First-principles data

## SnGe11 (P31m, No. 157), neutral tin on the germanium site (site 1 of 5), 36-atom host supercell, Ge-rich regime
GGA-PBEsol results
remark: doubtful
formation enthalpy: -0.3 eV

## VW3Cr2B4 (C2, No. 5), neutral tungsten vacancy (site 1 of 2), 30-atom host supercell, chemical potentials taken from the elemental phases
GGA-PBEsol results
remark: doubtful: it relaxed to a cell whose proportions differ from the given one's by over 8%
formation enthalpy: 3.1 eV

## In3Ga5P8 (Pmm2), neutral In vacancy (site 2 of 2), 32-atom cell, from the pure elements
HSE results
remark: doubtful: it includes the strain energy of another functional's geometry
formation enthalpy: 4.7 eV

## Cu2PtC6N8H6 (P-3m1, No. 164), neutral carbon on the copper site, 69-atom host supercell, chemical potentials taken from the elemental phases
SevenNet-0 (machine-learned potential) results
remark: doubtful: it includes the strain energy of another functional's geometry
formation enthalpy: 8.0 eV